First-principles data

r2SCAN+rVV10 run on tetragonal Y5PTe4 in I4/mmm finished: volume-normalised absorption cross-section of a small spherical particle in water over 400–700 nm = 13 μm²/μm³, volume-normalised absorption cross-section of a small spherical particle in water over 700–1350 nm = 17 μm²/μm³
r²SCAN run on tetragonal CuTh2 in I4/mcm finished: volume-normalised absorption cross-section of a small spherical particle in water over 400–700 nm = 9.5 μm²/μm³, volume-normalised absorption cross-section of a small spherical particle in water over 700–1350 nm = 2.3 μm²/μm³
r²SCAN run on orthorhombic BiP2O6 in Cmcm finished: volume-normalised absorption cross-section of a small spherical particle in water over 400–700 nm = 0.39 μm²/μm³, volume-normalised absorption cross-section of a small spherical particle in water over 700–1350 nm = 11 μm²/μm³
r²SCAN run on monoclinic Sn4Au2Pt in C2/m finished: volume-normalised absorption cross-section of a small spherical particle in water over 400–700 nm = 12 μm²/μm³, volume-normalised absorption cross-section of a small spherical particle in water over 700–1350 nm = 3.4 μm²/μm³
r²SCAN run on La2ScZrAs4 in P2/m finished: volume-normalised absorption cross-section of a small spherical particle in water over 400–700 nm = 12 μm²/μm³, volume-normalised absorption cross-section of a small spherical particle in water over 700–1350 nm = 4.6 μm²/μm³
r2SCAN+rVV10 run on monoclinic Bi6Ca5Sr in P2/m finished: volume-normalised absorption cross-section of a small spherical particle in water over 400–700 nm = 21 μm²/μm³, volume-normalised absorption cross-section of a small spherical particle in water over 700–1350 nm = 6.4 μm²/μm³
r²SCAN run on MgPdZnIn in Pmmm finished: volume-normalised absorption cross-section of a small spherical particle in water over 400–700 nm = 15 μm²/μm³, volume-normalised absorption cross-section of a small spherical particle in water over 700–1350 nm = 3.1 μm²/μm³
r²SCAN run on Sc4Rh7Sb6 in Im-3m finished: volume-normalised absorption cross-section of a small spherical particle in water over 400–700 nm = 13 μm²/μm³, volume-normalised absorption cross-section of a small spherical particle in water over 700–1350 nm = 4.1 μm²/μm³
r²SCAN run on CaAuGa in Pnma finished: volume-normalised absorption cross-section of a small spherical particle in water over 400–700 nm = 20 μm²/μm³, volume-normalised absorption cross-section of a small spherical particle in water over 700–1350 nm = 6.8 μm²/μm³
r2SCAN+rVV10 run on rhombohedral La2SrP in R3m finished: volume-normalised absorption cross-section of a small spherical particle in water over 400–700 nm = 27 μm²/μm³, volume-normalised absorption cross-section of a small spherical particle in water over 700–1350 nm = 9.4 μm²/μm³
r²SCAN run on monoclinic NiSiSb in P2_1/c finished: volume-normalised absorption cross-section of a small spherical particle in water over 400–700 nm = 7.3 μm²/μm³, volume-normalised absorption cross-section of a small spherical particle in water over 700–1350 nm = 2.0 μm²/μm³
r²SCAN run on Ag3Au12Zn in P4/mmm finished: volume-normalised absorption cross-section of a small spherical particle in water over 400–700 nm = 32 μm²/μm³, volume-normalised absorption cross-section of a small spherical particle in water over 700–1350 nm = 0.97 μm²/μm³
r²SCAN run on orthorhombic CaLiSi2 in Pnma finished: volume-normalised absorption cross-section of a small spherical particle in water over 400–700 nm = 11 μm²/μm³, volume-normalised absorption cross-section of a small spherical particle in water over 700–1350 nm = 8.2 μm²/μm³
r²SCAN run on orthorhombic Sn4In2NiY2 in Cmmm finished: volume-normalised absorption cross-section of a small spherical particle in water over 400–700 nm = 14 μm²/μm³, volume-normalised absorption cross-section of a small spherical particle in water over 700–1350 nm = 5.3 μm²/μm³
r²SCAN run on orthorhombic GaMg6Si in Amm2 finished: volume-normalised absorption cross-section of a small spherical particle in water over 400–700 nm = 8.4 μm²/μm³, volume-normalised absorption cross-section of a small spherical particle in water over 700–1350 nm = 3.2 μm²/μm³
r²SCAN run on tetragonal GaNi4Sc2Si3 in P-4m2 finished: volume-normalised absorption cross-section of a small spherical particle in water over 400–700 nm = 19 μm²/μm³, volume-normalised absorption cross-section of a small spherical particle in water over 700–1350 nm = 7.3 μm²/μm³
r²SCAN run on orthorhombic Ru2SrC2 in Fddd finished: volume-normalised absorption cross-section of a small spherical particle in water over 400–700 nm = 12 μm²/μm³, volume-normalised absorption cross-section of a small spherical particle in water over 700–1350 nm = 4.7 μm²/μm³
r²SCAN run on rhombohedral Sc2AsSe in R-3m finished: volume-normalised absorption cross-section of a small spherical particle in water over 400–700 nm = 12 μm²/μm³, volume-normalised absorption cross-section of a small spherical particle in water over 700–1350 nm = 17 μm²/μm³
r²SCAN run on tetragonal Pb3In5 in P4/mmm finished: volume-normalised absorption cross-section of a small spherical particle in water over 400–700 nm = 6.1 μm²/μm³, volume-normalised absorption cross-section of a small spherical particle in water over 700–1350 nm = 1.4 μm²/μm³
r²SCAN run on Ag6GaAl in P4/mmm finished: volume-normalised absorption cross-section of a small spherical particle in water over 400–700 nm = 27 μm²/μm³, volume-normalised absorption cross-section of a small spherical particle in water over 700–1350 nm = 1.7 μm²/μm³
r²SCAN run on orthorhombic Ga3Au2Sr3 in Cmcm finished: volume-normalised absorption cross-section of a small spherical particle in water over 400–700 nm = 39 μm²/μm³, volume-normalised absorption cross-section of a small spherical particle in water over 700–1350 nm = 6.6 μm²/μm³
r²SCAN run on rhombohedral TaRb2Po3O12 in R-3m finished: volume-normalised absorption cross-section of a small spherical particle in water over 400–700 nm = 11 μm²/μm³, volume-normalised absorption cross-section of a small spherical particle in water over 700–1350 nm = 6.3 μm²/μm³
r²SCAN run on La2RuZn16 in R3m finished: volume-normalised absorption cross-section of a small spherical particle in water over 400–700 nm = 15 μm²/μm³, volume-normalised absorption cross-section of a small spherical particle in water over 700–1350 nm = 3.9 μm²/μm³
r²SCAN run on SrAu2In4 in Cmmm finished: volume-normalised absorption cross-section of a small spherical particle in water over 400–700 nm = 9.7 μm²/μm³, volume-normalised absorption cross-section of a small spherical particle in water over 700–1350 nm = 2.4 μm²/μm³